Compound; Case; Functional; Remark; Result
non-crystalline In2O3; "O atom (bonded to 3 In; 2.84 Å from the defect) at interstitial H (charge -1; as H on metal; nearest metals In at 1.8 Å, In at 2.0 Å, In at 3.1 Å, In at 3.2 Å and In at 3.2 Å)"; HSE06 on r2SCAN geometries; "such values missed their lab check; a learned potential made the glass; usually not the lowest form at this charge"; C_Q (e²qQ/h) of ¹⁷O 5.92 MHz
a-In-Zn-O (cation ratio In:Zn = 1:5); "O atom (bonded to 2 In and 2 Zn; 2.47 Å from the defect) at an O vacancy holding two H (charge 0; as two H on metals; the missing O was bonded to 2 In and 2 Zn; nearest metals Zn at 1.9 Å, In at 2.2 Å, In at 2.5 Å, Zn at 2.7 Å and Zn at 3.6 Å)"; LAK on r2SCAN geometries; "such values missed their lab check; a learned potential made the glass"; C_Q (e²qQ/h) of ¹⁷O 2.52 MHz
amorphous In-Ga-Zn-O (In:Ga:Zn = 1:2:1); O atom (bonded to 3 In at 2.07 to 2.20 Å), melt-quench model no. 5, without defects; r2SCAN with semicore states; "such values missed their lab check; a learned potential made the glass"; C_Q (e²qQ/h) of ¹⁷O 4.58 MHz
non-crystalline InGaZnO4; "O atom (bonded to 2 Ga and 1 Zn; 3.71 Å from the defect) at an O vacancy holding one H (charge -1; as H on metal; the missing O was bonded to 2 Ga and 1 Zn; nearest metals Ga at 1.5 Å, Ga at 1.5 Å, Zn at 2.0 Å, Zn at 3.8 Å and In at 3.8 Å)"; LAK on r2SCAN geometries; "such values missed their lab check; a learned potential made the glass; metals trap two of the electrons, and in HSE06 such forms are almost never as stable as charge +1"; C_Q (e²qQ/h) of ¹⁷O 4.59 MHz
a-In-Ga-O (cation ratio In:Ga = 1:5); O atom (bonded to 2 Ga at 1.80 to 1.82 Å), melt-quench model no. 5, without defects; r2SCAN with semicore states; "such values missed their lab check; a learned potential made the glass"; C_Q (e²qQ/h) of ¹⁷O -4.99 MHz
amorphous Ga-Zn oxide (Ga:Zn = 1:2); "O atom (neighbours Zn at 1.87 Å (which has 4 O), Ga at 1.91 Å (3 O), Zn at 2.00 Å (4 O), Zn at 2.14 Å (5 O); 2.58 Å from the defect) at an O vacancy holding one H (charge -1; as H on metal; the missing O was bonded to 1 Ga and 3 Zn; nearest metals Zn at 1.7 Å, Ga at 1.9 Å, Zn at 1.9 Å, Zn at 2.0 Å and Zn at 3.5 Å)"; LAK on r2SCAN geometries; "such values missed their lab check; a learned potential made the glass; it may ionize in a larger cell; metals trap two of the electrons, and in HSE06 such forms are almost never as stable as charge +1"; "C_Q (e²qQ/h) of ¹⁷O -3.09 MHz; quadrupole asymmetry parameter η 0.81"
amorphous Ga-Zn oxide (Ga:Zn = 5:1); "O atom (bonded to 2 Ga and 1 Zn; 3.34 Å from the defect) at interstitial H (charge -1; as H on metal; nearest metals Ga at 1.6 Å, Zn at 2.0 Å, Ga at 3.1 Å, Zn at 3.1 Å and Zn at 3.2 Å)"; LAK on r2SCAN geometries; "such values missed their lab check; a learned potential made the glass; usually not the lowest form at this charge; includes a lasting rearrangement of the glass"; C_Q (e²qQ/h) of ¹⁷O 4.58 MHz
amorphous In-Ga-Zn oxide (In:Ga:Zn = 4:1:1); O atom (bonded to 3 In and 1 Ga at 1.88 to 2.47 Å), defect-free, quenched sample 5; r2SCAN with semicore states; "such values missed their lab check; a learned potential made the glass"; C_Q (e²qQ/h) of ¹⁷O 2.52 MHz
a-In-Zn-O (cation ratio In:Zn = 2:1); "O atom (bonded to 3 In and 1 Zn; 2.75 Å from the defect) at interstitial H (charge -1; as a hydroxyl; nearest metals In at 2.4 Å, In at 2.7 Å, In at 2.7 Å, In at 2.8 Å and Zn at 2.8 Å)"; HSE06 on r2SCAN geometries; "such values missed their lab check; a learned potential made the glass; the structure isn't a minimum in HSE06; it may ionize in a larger cell; metals trap two of the electrons, and in HSE06 such forms are almost never as stable as charge +1"; C_Q (e²qQ/h) of ¹⁷O 1.90 MHz
a-Ga-Zn-O (cation ratio Ga:Zn = 2:1); "O atom (bonded to 4 Ga; 2.84 Å from the defect) at an O vacancy with one H 3.5 Å away (charge -1; as H on metal; the missing O was bonded to 2 Ga and 1 Zn; the metals nearest to the vacant site are Ga at 1.3 Å, Ga at 1.8 Å, Zn at 2.1 Å, Ga at 3.2 Å and Ga at 3.5 Å)"; DFT-r2SCAN; "such values missed their lab check; a learned potential made the glass; metals trap two of the electrons"; "C_Q (e²qQ/h) of ¹⁷O 3.48 MHz; quadrupole asymmetry parameter η 0.41"
a-In-Ga-O (cation ratio In:Ga = 1:2); "O atom (bonded to 1 In and 2 Ga; 3.09 Å from the defect) at an O vacancy (charge +2; the missing O was bonded to 2 In and 1 Ga; nearest metals In at 1.6 Å, Ga at 2.6 Å, In at 2.6 Å, Ga at 3.1 Å and Ga at 3.6 Å)"; DFT-r2SCAN; "such values missed their lab check; a learned potential made the glass; includes a lasting rearrangement of the glass"; "C_Q (e²qQ/h) of ¹⁷O 6.20 MHz; quadrupole asymmetry parameter η 0.07"
amorphous In-Ga-Zn-O (In:Ga:Zn = 3:2:1); "O atom (bonded to 2 In and 1 Zn; 2.42 Å from the defect) at an O vacancy holding one H (charge +1; as H on metal; the missing O was bonded to 1 Ga and 3 Zn; nearest metals Ga at 1.8 Å, Zn at 2.1 Å, Zn at 2.4 Å, Zn at 2.5 Å and In at 3.2 Å)"; LAK on r2SCAN geometries; "such values missed their lab check; a learned potential made the glass"; C_Q (e²qQ/h) of ¹⁷O 4.31 MHz